{"compound": "scheelite-type EuMoO4", "method": "r2SCAN+U+rVV10", "largest atomic moment [μB]": 6.45, "magnetisation [T]": 1.01, "size of the spin polarisation at Fermi level [%]": 100, "lead of parallel spins over the best other order [meV per magnetic atom]": 11}
{"compound": "Nd2Fe15Co2", "space_group": "R-3m", "method": "r2SCAN meta-GGA", "remark": "4f moments left out", "largest atomic moment [μB]": 2.86, "magnetisation [T]": 1.84, "size of the spin polarisation at Fermi level [%]": 53, "lead of parallel spins over the best other order [meV per magnetic atom]": 141}